β-Si$_3$N$_4$(0001) with surface group densities of 6.0 nm⁻² for NH$_2$ and 6.0 nm⁻² for NH, etch step (*N)2(*NH)Si(CH3) + HF(g) + H2O(g) → (*N)2(*NH)SiF + CH4(g) + H2O(g) (HF replacing CH3, with H2O as the proton's relay), 1.50 nm² cell by rev-vdW-DF2//r2SCAN+rVV10 (remark: r2SCAN+rVV10 missed its lab check on barriers) -> activation barrier (from the adsorbed state) 1.90 eV, transition-state energy (relative to the separated reactants) 0.67 eV, reverse barrier (from an intermediate) 2.88 eV